Within DFT-r2SCAN, K2Mg2Si2O7 (P-31m) (remark: without LO-TO splitting) is found to have an ω_max(Γ) of 933 cm^-1.
Ba7Ti(BO3)6 (R-3) (at 300 K) was studied in DFT-r2SCAN, where its phonon thermal conductivity (κph) equals 1.1 W/m·K, its isotope-pure lattice thermal conductivity (LTC) equals 1.1 W/m·K, its κL at 100 nm grain size equals 0.97 W/m·K, its lattice component of thermal diffusivity equals 0.57 mm²/s, its constant-volume heat capacity equals 1.96 MJ/(m³ K) and its heat-capacity-weighted anharmonic linewidth-to-frequency ratio in percent equals 3.5.
Within r2SCAN+U, KMo5O13 (P21) is found to have a per-axis rms displacement of K atoms from equilibrium at 298 K of 0.147 Å, a per-axis rms displacement of Mo atoms from equilibrium at 298 K of 0.066 Å and a per-axis rms displacement of O atoms from equilibrium at 298 K of 0.085 Å.
Within HSE06 + SOC, electrons in CuInTeS (R3m) is found to have a (S²σ/τ)_max at T = 300 K of 2.1 ×10¹⁰ W/(m K² s), a (S²σ/τ)_max at T = 600 K of 7.5 ×10¹⁰ W/(m K² s) and a (S²σ/τ)_max at T = 900 K of 17 ×10¹⁰ W/(m K² s).
Nb3B4 (Immm) (at 300 K) was studied in DFT-r2SCAN, where its median free path ℓ of the phonons that carry heat equals 190 nm, its median group speed of heat-conducting phonon modes equals 4.3 km/s and its median lifetime of heat-carrying phonons equals 44 ps.
Within DFT-PBEsol, MnCoGa2 (P4/mmm) is found to have a current-weighted electron mean free path at 300 K of 18 nm and a transport spin polarization P (majority minus minority) of 52 %.
Within DFT-r2SCAN, baryte (barium sulfate) (at 300 K) is found to have a frequency at which the normalised accumulated lattice thermal conductivity reaches 50% of 45 cm^-1 and a frequency at which the normalised accumulated lattice thermal conductivity reaches 90% of 166 cm^-1.
sulvanite-type copper tantalum selenide was studied in DFT-r2SCAN (remark: signs depend on the cell's orientation), where its clamped-ion electro-optic coefficient r41 equals 0.81 pm/V.
Within DFT-r2SCAN, Li2ZnW2O8 (P-1) is found to have a mean on-site force constant Φii of Li of 54 N/m, a mean on-site force constant Φii of Zn of 123 N/m, a mean on-site force constant Φii of W of 808 N/m and a mean on-site force constant Φii of O of 263 N/m.
Within r2SCAN+U, Zn2Mo3O8 (P63mc) (at 300 K) is found to have a median free path ℓ of the phonons that carry heat of 74 nm, a median group speed of heat-conducting phonon modes of 3.6 km/s and a median lifetime of heat-carrying phonons of 16 ps.
Within DFT-HSE06, the Ir 4f7/2 XPS peak of BaIr2B2 (I4/mmm) is found to have a Fermi-referenced EB of 60.17 eV.
Within r2SCAN + SOC, YCuHfS4 (Imma) (remark: The undoped crystal's own electrons and holes change the coefficient by 10 μV/K or more up to 10¹⁹ per cm³ at 600 K and up to 10²⁰ at 900 K, and the second set's often at heavier doping and lower temperature too. Those values, of which some even have their sign reversed, hang on the gap, and on giving electrons and holes the same relaxation time. r2SCAN usually makes a gap too narrow. HSE06 gives these bands a gap of 0.99 eV) is found to have a Seebeck coefficient along a at zero doping and T = 300 K of 49 μV/K, a Seebeck coefficient along a at zero doping and T = 600 K of -23 μV/K, a Seebeck coefficient along a at zero doping and T = 900 K of -62 μV/K, a thermoelectric power of the undoped crystal parallel to the b axis at 300 K of -433 μV/K, a thermoelectric power of the undoped crystal parallel to the b axis at 600 K of -217 μV/K and a thermoelectric power of the undoped crystal parallel to the b axis at 900 K of -147 μV/K.